At the r2SCAN level, Cu interstitial at the (10-11) twin boundary in WC-type TaN (energetically preferred site, 0.90 nm² of boundary area per solute atom) shows a minimum Cu-N distance from the solute of 1.92 Å, a minimum Cu-Ta distance from the solute of 2.34 Å, a Bader charge of the Cu solute of -0.41 e, a Hirshfeld magnetic moment of the Cu solute of 0.00 Bohr magnetons and a Voronoi atomic volume of segregated Cu of 9.7 Å3.